Calculated properties

HfGeO4 (hafnium germanate) in I41/a, (101) facet, 4.4 Å slab | MACE-MPA-0 (machine-learned potential) | surface energy 0.95 J/m2
Hf2PtAu in P21/m, (010) facet, 8.7 Å slab | PET-OMAD-S (machine-learned potential) | surface energy 1.92 J/m2